Simulation summary

Formula & Space group & Functional & Result \\
\hline
Ga(SeH)Se & Pna21 & DFT-r2SCAN & electron effective mass me* along the b direction 0.33 m_e; effective electron mass in the a direction 0.33 m_e; electron effective mass me* along the c direction 0.47 m_e \\
Cs3La2TbTe6 & C2/m & r²SCAN+rVV10 & me* at 2° from the ab-plane normal 0.63 m_e; conduction-band effective mass normal to that direction 0.49 m_e \\
Na2H4Te2O7 & P-1 & DFT-r2SCAN & electron effective mass at 12° from [1−11] 1.8 m_e; electron effective mass at 19° from [1−1−1] 2.6 m_e; electron effective mass at 21° from [110] 4.0 m_e \\
CoGaCrO4 & P4122 & r²SCAN+U & me* in the ab plane 1.2 m_e; electron effective mass me* along the c direction 6.0 m_e \\
BiAlF6 & R-3 & DFT-r2SCAN & me* in the ab plane 0.92 m_e; electron effective mass me* along the c direction 1.3 m_e \\
Na2TaNbTe4 & P-6m2 & r²SCAN+rVV10 & me* in the ab plane 0.69 m_e; electron effective mass me* along the c direction 0.38 m_e \\
KFeIrO6 & C2 & r²SCAN+U & effective electron mass in the a direction 2.9 m_e; electron effective mass me* along the b direction 5.2 m_e \\
TlH5P2O8 & C2/c & DFT-r2SCAN & electron effective mass along a direction 16° from [001] 0.84 m_e; effective electron mass at 16° to the a* axis 1.2 m_e; electron effective mass me* along the b direction 2.0 m_e \\